First-principles data

orthorhombic ordered Pd3In1.5Ga0.5Hf (Cmmm, no. 65) was studied in r2SCAN meta-GGA, where its mean Ga–neighbor distance (8 nearest neighbors) equals 2.770 Å.

Within r2SCAN meta-GGA, orthorhombic Y3Au3Ag3AlGa2 (Imm2, no. 44) is found to have a mean Ga–neighbor distance (8 nearest neighbors) of 2.999 Å.

orthorhombic ordered CaMgAu2Al0.5Ga0.5 (C222, no. 21) was studied in r2SCAN meta-GGA, where its mean Ga–neighbor distance (8 nearest neighbors) equals 2.830 Å.

Within r2SCAN meta-GGA, orthorhombic ordered LaCo4Al0.5Ga0.5 (Immm, no. 71) is found to have a mean Ga–neighbor distance (8 nearest neighbors) of 2.671 Å.

Within HSE06 hybrid DFT, orthorhombic Mg3Hf3Ir3InGa2 (Imm2, no. 44) is found to have a mean Ga–neighbor distance (8 nearest neighbors) of 2.758 Å.